r2SCAN+rVV10 predicts that tetragonal CsPb14GdS16 in P4/mmm has a calculated band-gap energy of 0.8 eV. r2SCAN gives V6C5 in P3112 a calculated band-gap energy of 0.0 eV. Experimentally, V6C5 (phase not stated) has a band gap of 0 eV (metallic, no gap). r2SCAN+rVV10 gives cubic Ag in Fm-3m a calculated band-gap energy of 0.0 eV. Experiment gives it a band gap of 0 eV (a metal, no gap). GW (G₀W₀@r2SCAN) gives rhombohedral Tl2SrTe2 in R-3m (start: r²SCAN) a calculated band-gap energy of 1.9 eV. HSE06 gives tetragonal BaSiAs2 in I-42d a calculated band-gap energy of 1.2 eV. r2SCAN predicts that rhombohedral Ba2Ca2Ni13 in R-3m has a calculated band-gap energy of 0.0 eV. r2SCAN gives tetragonal WGa in P4/nmm a calculated band-gap energy of 0.0 eV. HSE06+D3 gives tetragonal Ag2CuPSe4 in I-4 a calculated band-gap energy of 1.5 eV. r2SCAN predicts that monoclinic HgCd3Nb4O14 in C2 has a calculated band-gap energy of 2.1 eV. DD-r2SCANH with spin-orbit coupling gives monoclinic ordered In0.5Al0.5Cl2 in P21/c a calculated band-gap energy of 6.3 eV. r2SCAN+rVV10 predicts that tetragonal La4Pt2ThTe8 in I-4 has a calculated band-gap energy of 0.7 eV. HSE06 gives BaLu2O4 in Pnma a calculated band-gap energy of 4.7 eV. HSE06 gives cubic BeWO4 in F-43m a calculated band-gap energy of 6.4 eV. HSE06 predicts that Lu3V8SiO24 in P1 has a calculated band-gap energy of 2.4 eV. r2SCAN predicts that trigonal CsY2AuO4 in P-3m1 has a calculated band-gap energy of 2.4 eV. r2SCAN gives cubic Co6Sn2N in Fm-3m a calculated band-gap energy of 0.0 eV. HSE06 predicts that orthorhombic Ca7Bi2SiO6 in Ccce has a calculated band-gap energy of 1.9 eV. HSE06 gives monoclinic BaCa3N2F2 in P2/c a calculated band-gap energy of 2.9 eV. DD-RSH-CAM with spin-orbit coupling predicts that tetragonal AgInSi2As4 in I-4 has a calculated band-gap energy of 0.9 eV. HSE06 predicts that ZnSc(PO4)(SO4) in I-4m2 has a calculated band-gap energy of 6.4 eV. r2SCAN predicts that monoclinic Hf4Nb6InSn4C8 in P2/m has a calculated band-gap energy of 0.0 eV. HSE06 gives trigonal KVTeO6 in P-31c a calculated band-gap energy of 3.0 eV. r2SCAN gives MnAl30HfO48 in P1 a calculated band-gap energy of 2.6 eV. HSE06 predicts that orthorhombic Hf2Sn3O10 in Pmn21 has a calculated band-gap energy of 3.2 eV.